Calculated properties

According to r²SCAN, the Mg-Hf-Pd compound MgHfPd [P4/nmm] has a current spin polarisation (positive for majority spin) of 0.00 %, a smallest principal plasma frequency of 4.19 eV, an intraband plasma frequency maximised over crystal directions of 5.52 eV, a resistivity × mean free path (ρλ) of 12.2 10⁻¹⁶ Ω m², a resistivity × electron MFP, best axis of 11.0 10⁻¹⁶ Ω m² and a resistivity scaling figure of merit ρ_0 × λ (worst axis) of 15.5 10⁻¹⁶ Ω m².
At the r²SCAN with the gap of HSE06, with independent particles level, MgAs2O6 [P-31m] shows a k (film, λ = 365 nm) of 0.00 and a film refractive index at 365 nm of 1.89.
At the r²SCAN+rVV10 level, a (100) slab of LaBi5O9 (lanthanum bismuth oxide) [Cm] (remark: may be polar) shows a γ_surf of 0.6 J m-2.
At the r²SCAN level, ZnRuO4 (zinc ruthenium oxide) [P2/c] shows a total magnetic moment per atom of 0.0 Bohr magnetons per atom.
At the r²SCAN level, Sc5Se5S2 [C2/m] shows a shear modulus G of 42 GPa and an E-modulus of 106 GPa.
According to optB86b-vdW, TaMo2 [I4/mmm] has a formation energy of -0.2 eV per atom.
At the r²SCANh level, BaErAl3SiO3N4 [P6_3mc] (remark: 4f levels left out) shows a computed smallest direct band-gap energy E_g,dir of 3.91 eV and a computed fundamental gap including spin–orbit effects of 3.89 eV.
According to r²SCAN+U, Fe7Ti3O15 (iron titanium oxide) [P-1] has a shear modulus G of 73 GPa and an E-modulus of 195 GPa.
According to HSE, Nd2S3 [Pnma] (remark: 4f levels left out) has a computed E_g of 1.3 eV. Experiment gives Nd2S3 (phase not stated) a band gap of 2.65 eV.
At the r²SCAN+rVV10 level, Sr7W4O19 [C2/m] shows an average volume per atom of 13 Å3/atom.
According to r²SCAN+rVV10, CuZn3InS5 (copper zinc indium sulfide) [P1] has an average volume per atom of 20 Å3/atom.
According to r²SCAN+rVV10, the Sr-Ni-Pd-Bi compound SrNiPdBi2 [P4/nmm] has a total magnetic moment per atom of 0.0 Bohr magnetons per atom.
According to r²SCAN, HfSbTe [C2/m] has a formation energy of -0.7 eV per atom.
According to HSE, ZrSnO4 [Cmmm] has a formation energy of -2.6 eV per atom.
According to r²SCAN, Nb3Sb [Pm-3n] has a bulk modulus B_0 of 181 GPa.
At the r²SCAN level, a (110) slab of Sc-Ta-Os compound ScTaOs2 [Fm-3m] shows a γ_surf of 2.9 J m-2.